Calculated properties

Crystal & Space group & Method & Remark & Result \\
\hline
Ir2PbGe & P-6m2 & AM05 & doubtful & density of electronic states g(E) within roughly 0.4 eV on either side of the Fermi level 0.429 states/eV per atom \\
Zn$_6$Se$_2$TeS$_3$ & P1, #1 & DFT-r2SCAN & - & formation energy per atom -0.85 eV atom⁻¹ \\